{"compound": "Sr2OI2", "space_group": "Ibam, #72", "system": "biaxially strained by -1% in the (100) plane", "method": "r2SCAN+D4", "remark": "without LO-TO splitting", "highest-frequency Γ mode without LO–TO splitting [cm⁻¹]": 460}
{"compound": "Mg3ZnS2Te2", "space_group": "Pmm2, #25", "method": "r2SCAN", "remark": "without LO-TO splitting", "highest-frequency Γ mode without LO–TO splitting [cm⁻¹]": 342}
{"compound": "TaV3", "space_group": "Fm-3m, #225", "method": "PET-MAD-S 1.6 (machine-learned potential)", "remark": "without LO-TO splitting", "highest-frequency Γ mode without LO–TO splitting [cm⁻¹]": 235}
{"compound": "TaPd", "space_group": "P4/nmm, #129", "method": "HISS", "remark": "without LO-TO splitting", "highest-frequency Γ mode without LO–TO splitting [cm⁻¹]": 212}